Computed values

Crystal	Symmetry	Case	Functional	Remark	Result
As1 Bi5 Sb2 Se4 Te8	Pm, #6	-	MGGAC	-	harmonic mean of the directional hole effective masses 0.486 m₀
Na2SnI2Cl2	Cmmm	-	DFT-PBEsol	-	harmonic mean of the directional hole effective masses 0.566 m₀; largest normal-mode wavenumber at the simulation cell's Brillouin-zone center 171.3 1/cm; mixing energy relative to Na2SnI4 and Na2SnCl4 in the Cmmm structure 6.361 meV/atom
BiSbO3	P21	-	DFT-PBEsol	-	harmonic mean of the directional hole effective masses 1.313 m₀
S2 Se1 Te3 Zn6	P1, #1	-	DFT-r2SCAN	-	harmonic mean of the directional hole effective masses 0.325 m₀; mixing energy relative to Zn3SSe2 and Zn3STe2 in the Cc structure 7.929 meV/atom
silver zinc tin sulfide (Ag2ZnSnS4)	Pmc2_1, #26	-	r2SCAN-L	doubtful	harmonic mean of the directional hole effective masses 0.437 m₀
Cl1 F6 K1	R-3, #148	-	TASK	-	harmonic mean of the directional hole effective masses 5.051 m₀
Ag1 F6 V1	C2/m, #12	-	DFT-HSE06	doubtful	harmonic mean of the directional hole effective masses 1.610 m₀
Hf3 S8 Sn1	P2/m, #10	2D slab, 1L	r2SCAN+D3(BJ)	-	harmonic mean of the directional hole effective masses 0.371 m₀
orthorhombic lead(II) oxide	-	-	vdW-DF-C09	doubtful	harmonic mean of the directional hole effective masses 6.364 m₀
Ca6 O1 S7 V1	I4mm, #107	-	DFT-HSE06	-	harmonic mean of the directional hole effective masses 0.782 m₀; max. atomic spin moment ms 0.819 Bohr magnetons
Bi1 O6 Sc1 Sr2	R-3, #148	-	SCAN+rVV10	doubtful	harmonic mean of the directional hole effective masses 3.025 m₀
Bi2 S3 Sb2 Se3	Pmc2_1, #26	2D slab, 1L	DFT-PBEsol	-	harmonic mean of the directional hole effective masses 1.034 m₀
La2PbI2	P-3m1	sheet, 2 layers	r2SCAN+D3(BJ)	-	harmonic mean of the directional hole effective masses 0.565 m₀
Cs4 O8 Se1 Te1	Cmmm, #65	-	DFT-r2SCAN	doubtful	harmonic mean of the directional hole effective masses 1.379 m₀
Cd4 S2 Se1 Te1	I-4, #82	-	DFT-PBEsol	-	harmonic mean of the directional hole effective masses 0.205 m₀; shear modulus (VRH average) 15.91 GPa; VRH-averaged elastic modulus E 43.44 GPa; largest normal-mode wavenumber at the simulation cell's Brillouin-zone center 273.8 1/cm; mixing energy relative to Cd2SSe and Cd2STe in the I-42d structure 4.420 meV/atom; νH 0.365
Al1 As2 Ga4 N3	P1, #1	-	DFT-PBEsol	doubtful	harmonic mean of the directional hole effective masses 1.471 m₀